Task: estimate the DFT (r2SCAN) result for S substituting for Ru at the coincidence interface of RuAl(110) with Ta-terminated WC-type TaN(0001) (one solute atom per 1.51 nm², matched at 6:10 surface cells, rotated by 24.7°, TaN strained by 1.6% and -0.5%) (remark: not checked against measurements; an idealized interface, with no sites tried inside the TaN; the host has moments that may be an artifact; the conductor would break within itself first).
Answer: solute energy on the TaN fracture surface minus that on a substitutional site in bulk RuAl -5.04 eV